First-principles data

rev-vdW-DF2 predicts that surface-bound SiClI on silicon-terminated CoSi2(111) (remark: this method missed its lab check) has a ΔEf [HCl(g)/SiH4(g)/HI(g)/H2(g) reference] of -2.48 eV. r²SCAN+rVV10//rev-vdW-DF2 gives the reaction CCCCC* → CCCC* + C* on Ni-terminated δ-Ni2Si(100) (axes b < a < c) (remark: the same calculation in rev-vdW-DF2 missed its lab check) an activation energy from the adsorbed reactant of 1.29 eV. r²SCAN gives a chromium atom occupying a silicon lattice site (Cr_Si) in low quartz (SiO2) (net magnetization 2 μB (q = 0), 3 μB (q = -1)) (remark: such values missed their lab check) an E(q = 0, Req of q = -1) − E(q = 0, Req of q = 0) of 1.49 eV, a Huang–Rhys factor on the q = 0 potential energy surface, starting from the q = -1 structure of 50, a ħΩ (charge 0, 0/-1 configuration coordinate) of 25 meV, an E(q = -1, Req of q = 0) − E(q = -1, Req of q = -1) of 1.51 eV, a Huang–Rhys factor on the q = -1 potential energy surface, starting from the q = 0 structure of 46 and a ħΩ (charge -1, 0/-1 configuration coordinate) of 27 meV. optB88-vdW//rev-vdW-DF2 gives the step TiCl4* + Al* → TiCl3* + AlCl* on Al3Ti(110) with Al termination (remark: the same calculation in rev-vdW-DF2 missed its lab check) a reaction barrier referenced to the separately adsorbed reactants of 0.76 eV. HISS predicts that Cl on O's site in amorphous In-Zn oxide (In:Zn = 1:3) (Fermi level at the conduction band minimum, against ½Cl2 and ½O2) (remark: a learned potential made the glass; not checked against measurements; the sites that gave a value needn't be typical; some sites trap no further electrons; some of its traps are shallow in r2SCAN, and may ionise in a larger cell) has a formation energy standard deviation among defect sites, charge -1 of 0.76 eV. r²SCAN + transition-state theory with a kT/h prefactor gives an O vacancy near the interface of a HfO2 and SiO2 bilayer on Si(001), HfO2 outermost (0.3 Å into the Si from interface 1, the upper (001) face of Si against SiO2, total charge +1, reaction: Si-H-Si → Si-Si + H on a nearby anion) (remark: one path at one site in one model; not checked against measurements) a log10 kf (kf in s⁻¹, ZPE-corrected) at 125 °C of -14.6 and a log10 kf (kf in s⁻¹, ZPE-corrected) at 400 °C of -3.1. LDA gives magnesium-doped ZrO2 in the polar Pca2_1 phase, Mg on 3.12% of cation sites with compensating V_O on 1.56% of O sites ((111) layer biaxially strained by -1%, one Zr31MgO63 quasirandom cell, no configurational averaging) (remark: not checked against measurements) an a-axis lattice constant of 5.183 Å, a unit-cell dimension along the b axis of 5.004 Å and a unit-cell dimension along the c axis of 5.024 Å. LDA gives AlN:B (8.33 cat%), layered hexagonal structure with the layers fixed flat (wz (0001) in-plane lattice, ε∥ = -2%, 1 SQS, Al44B4N48) (remark: not checked against measurements) an a-axis lattice constant of 2.985 Å and a unit-cell dimension along the c axis of 4.678 Å. r²SCAN+rVV10 predicts that a fluorine adatom on aluminum (111) (remark: this method missed its lab check on barriers) has an Ed (hopping, easiest direction) of 0.234 eV. ωB97M-V//ωB97X-D3(BJ) predicts that gaseous VCp (name: (cyclopentadienyl)vanadium) has a vanadium 4s content of the orbital vacated by vertical electron removal of 85 %, a weight of the vertical-ionisation hole orbital outside the span of the occupied free-atom shells of 10 % and a r_rms of the orbital vacated on vertical ionisation of 1.9 Å. optB88-vdW//rev-vdW-DF2 gives Ru(CO)2(a) → Ru(CO)(a) + CO(a) on nitrogen-precovered ruthenium (0001) at 3.9 N nm⁻² (simulation cell of 1.02 nm² in the surface plane) (remark: the same calculation in rev-vdW-DF2 missed its lab check on clean surfaces' barriers; the barrier may be too high, as the path starts above the reactants' lowest state; the search may have missed a lower arrangement of the layer) an activation energy from the adsorbed reactant of 0.65 eV, a reverse reaction barrier with respect to separately adsorbed products of 0.41 eV and a change in transition-state energy from the clean surface, with both energies relative to the gas of 0.66 eV. LAK on r²SCAN geometries predicts that an O atom (bonded to 2 Ga and 1 Zn; 3.22 Å from the defect) at an O vacancy holding one H (charge -1; as H on metal; the missing O was bonded to 2 Ga and 1 Zn; nearest metals Ga at 1.3 Å, Ga at 2.0 Å, Zn at 2.1 Å, Ga at 3.1 Å and Ga at 3.3 Å) in amorphous GaZnO_x (Ga/Zn = 2/1) (remark: such values missed their lab check; a learned potential made the glass; metals trap two of the electrons, and in HSE06 such forms are almost never as stable as charge +1; the sign means little, as η is near 1) has a ¹⁷O quadrupolar coupling constant C_Q of -4.36 MHz. transition-state theory on HSE06-D3(BJ)//r²SCAN+rVV10 (no better than guessing on published processes) predicts that the initial uptake of GeCl4 with no inhibitor on bare buckled-dimer Ge(100)-p(2×2) vs a-SiO2 (4.1 OH/nm²) (precursor gas at 10 Pa) (remark: r2SCAN+rVV10 missed its lab check on sticking probabilities; first steps on ideal surfaces, not a film's selectivity; one patch of a glass that a learned potential made; the reference surface relaxed to a lower form; the slab has a lower form; this approach missed its lab check on selectivity; uptake on SiO2 may be too high) has a log10 uptake rate ratio (bare Ge to SiO2) at 400 °C of 6.2, a log10 uptake rate ratio (bare Ge to SiO2) at 500 °C of 5.5 and a log10 uptake rate ratio (bare Ge to SiO2) at 600 °C of 4.9. rev-vdW-DF2 gives the reaction SiBr* + H* → HBr* + Si* on Si/Ti-terminated C54-TiSi2(131) (axes a < b < c) (remark: the saddle is mainly another motion than the bond's breaking) a length of the breaking Si-Br bond in the transition state of 3.71 Å, a forming Br-H bond distance at the TS of 1.49 Å, an imaginary frequency of the transition state (magnitude, rigid slab) of 240 cm-1, a transition-state net Bader charge of the adsorbate of -0.27 e and an E_ZPE(TS) − E_ZPE(IS) of -0.03 eV. r²SCAN+rVV10 gives the etch step (*N)2SiF2 + H2O(g) → (*N)SiF2(OH) + *NH (H2O breaking the Si-N back bond; once the site has reacted with 1 HF; the site also has a dative bond to *NH) on amorphous Si3N4 with 4.3 NH2 and 4.3 NH per nm² (at the Si that starts bonded to F at 1.64, F at 1.68, N at 1.86, N at 1.96 and N at 1.97 Å, whose 1.96 Å bond breaks, 1.16 nm² cell) (remark: one patch of a glass that a learned potential made; one site of one small amorphous model; the saddle covers only a later part of the step; the surface is metastable, as it has a lower form) a dipole change Δμ per cell along the outward surface normal (TS minus starting surface) of 0.16 e Å, a Hirshfeld charge on the reacting N atom at the transition state of -0.37 e, a Hirshfeld charge on the reacting Si atom at the transition state of 0.57 e, a Hirshfeld charge on the reacting O atom at the transition state of -0.22 e and a Hirshfeld charge on the reacting H atom at the transition state of 0.09 e. rev-vdW-DF2 predicts that an antiparallel bilayer of HfS2 on GaS in AbbA CbA stacking (sites lettered from the bottom, anions in capitals, strained to a common lattice) (remark: not checked against measurements) has an energy of the valence band top measured from the vacuum level above of -6.313 eV and a CBM energy referenced to the top-surface vacuum level of -5.373 eV. B2GP-PLYP-D3(BJ)//ωB97X-D3(BJ) gives cleavage of the CF3CF2CF2CF2CF2–F bond in gas-phase C5F12 (parent molecule: perfluoropentane) (remark: not checked against measurements) a BDE(0 K) of 5.17 eV. harmonic transition-state theory on optB88-vdW//rev-vdW-DF2 gives the surface step CHCH(CH)O* + O* → CHCH(C)O* + OH* on the (211) face of iridium (remark: the same calculation in rev-vdW-DF2 missed its lab check on barriers) a log10(kf/s⁻¹) at 200 °C, per site at unit coverages of -4.2, a log10(kf/s⁻¹) at 300 °C, per site at unit coverages of -1.2, a log10(kf/s⁻¹) at 400 °C, per site at unit coverages of 0.9 and a log10 of the site-normalized backward rate constant in s⁻¹ at unit coverages, 300 °C of 1.1. HSE06-D3//r²SCAN+rVV10 predicts that RuCp2 adsorbed on Ge(100)-(2×1), with one H on each dimer atom (coverage 0.78 per nm², intact) (remark: not checked against measurements) has a binding energy to the surface (negative if bound) of -0.69 eV. DD-r²SCAN predicts that a mercury atom occupying an indium lattice site (Hg_In) in bixbyite In2O3 (lowest-energy structure taken separately for each charge) (remark: not checked against measurements) has a relaxation volume of the defect with charge -1, electron chemical potential at the VBM of 6.8 Å³, an Ω_rel for q = -1 with EF at the conduction-band minimum of 1.1 Å³, a min. slope of formation energy vs. (001) biaxial tensile strain across orientational variants of the defect, q = -1, EF = VBM of -85 meV/%, an upper bound over defect orientations of the formation energy change per unit tensile biaxial strain in the (001) plane, charge -1, Fermi level at VBM of -66 meV/%, a minimum ∂E_form/∂ε over orientations, uniaxial tension along [110] with lateral relaxation, charge state -1, Fermi level at Ev of -35 meV/% and a maximum strain derivative of the defect formation energy over orientations, uniaxial tension along [110], charge state -1, Fermi level at the VBM of -11 meV/%. CCSD(T)//ωB97X-D3(BJ) predicts that the gas-phase dissociation C2HF3 → CF2 + CHF (parent molecule: trifluoroethylene) (remark: not checked against measurements) has a BDE(0 K) of 4.53 eV. PBE0-D3(BJ)//ωB97X-D3(BJ) gives the gas-phase dissociative ionization e⁻ + Ir(allyl)(CO)3 → Ir(allyl)(CO)2 + CO⁺ + 2 e⁻ (remark: not checked against measurements) a thermochemical threshold at 0 K of 14.94 eV. optB88-vdW//rev-vdW-DF2 predicts that the reaction Ru(C6H6)(chd)(g) → Ru(s) + 17/2 C(s) + 7/2 CH4(g) (chd: 1,3-cyclohexadiene) (remark: this method missed its lab check, putting depositions too far uphill) has a ΔE_rxn (electronic) of -5.54 eV, a ΔG_rxn (200 °C, each gas at 1 bar) of -7.15 eV, a ΔG_rxn (300 °C, each gas at 1 bar) of -7.45 eV and a ΔG_rxn (400 °C, each gas at 1 bar) of -7.73 eV. detailed balance with unit sticking on r²SCAN+rVV10//rev-vdW-DF2 predicts that Al(CH3CH(CH2)CH3)2(N(CH3)2) adsorbed on Al/Sc-terminated Al3Sc(111) (remark: the same calculation in rev-vdW-DF2 missed its lab check on binding energies) has a desorption rate constant at 200 °C, log10(k/s⁻¹) of -1.7, a desorption rate constant at 300 °C, log10(k/s⁻¹) of 2.1 and a desorption rate constant at 400 °C, log10(k/s⁻¹) of 4.7. r²SCAN gives an O atom (bonded to 1 In, 1 Ga and 1 Zn; to 1 Ga and 2 Zn without the defect; 2.57 Å from the defect) at an O vacancy (charge +2; the missing O was bonded to 2 In, 1 Ga and 1 Zn; nearest metals In at 2.2 Å, Ga at 2.3 Å, In at 2.3 Å, Zn at 2.9 Å and Zn at 3.4 Å) in In-Ga-Zn oxide (amorphous, 2:1:3 metal atomic ratio) (remark: such values missed their lab check; a learned potential made the glass; includes a lasting rearrangement of the glass) a ¹⁷O quadrupolar coupling constant C_Q of 5.15 MHz and an asymmetry parameter of the nuclear quadrupole interaction of 0.52. ωB97M-V//ωB97X-D3(BJ) gives the gas-phase dissociation V(NMe2)⁺ → V⁺ + NMe2 (remark: not checked against measurements; unsure, as CCSD(T) disagrees) a ΔE_diss(0 K) of 3.33 eV. B3LYP-D4/C-PCM with no outer waters predicts that the aqueous [Zn(C3H4N2)(H2O)5]²⁺ ion (octahedral, singlet, ligand bound by 1 ring N, protonated at ring N; ligand, in any protonation state: imidazole) has a maximum harmonic frequency ω_max of 3829 cm-1. r²SCAN+rVV10 gives zinc blende Al0.83Sc0.17N doped with 16.7% Y on the cation sites (zero pressure, one Al32Sc8Y8N48 SQS) an average QTAIM atomic charge of Al of 2.48 e, an average QTAIM atomic charge of Sc of 1.85 e, an average QTAIM atomic charge of Y of 1.94 e and an average QTAIM atomic charge of N of -2.28 e. GGA-PBEsol gives a 2-atom Rh cluster on bare β-Mo2N(001) (no reaction with the surface) (remark: the same calculation in r2SCAN+rVV10 missed its lab check; rests on an intact structure that is metastable against reacting with the surface) an energy of the heaped or upright form less the flat-lying form of 2.38 eV. r²SCAN+rVV10 predicts that adsorbed SiH4 on rutile GeO2(110) after fluorination to 5.6 terminal plus 5.6 bridging F per nm² (coverage 0.93 per nm², reacted: split into SiH2F2 (with F2 from the surface, unbound) and H2 (unbound), 2 Si-H bonds opened and 1 H-H bond formed) (remark: not checked against measurements; electrons probably enter the slab's conduction band, so it's sensitive to the cell and method; depends on the slab's thickness; other products may be lower) has a ΔE_ads, reactive, from the gas phase (exothermic < 0) of -0.16 eV. binary-encounter-Bethe (BEB) theory on Hartree-Fock orbitals with an ωB97M-V threshold gives gaseous NbI2 (name: niobium diiodide) (remark: not checked against measurements; Hartree-Fock's electronic state may differ from DFT's) a total electron-impact ionization cross section at the peak of 15.3 Å² and an E(σ_max) for electron-impact ionization of 56 eV. optB88-vdW//rev-vdW-DF2 gives the reaction Rh(acac)3* → Rh(acac)2* + acac* on Rh(111) precovered with 2.5 CH3 per nm² (1.57 nm² cell, acac: acetylacetonate) (remark: the same calculation in rev-vdW-DF2 missed its lab check on clean surfaces' barriers; the layer rearranges into a higher form than its reference, and a lower one may exist; the search may have missed a lower arrangement of the layer; DFT didn't follow the whole path; the saddle is mainly another motion than the bond's breaking; the clean surface's value is doubtful) a change in transition-state energy from the clean surface, with both energies relative to the gas of 0.10 eV.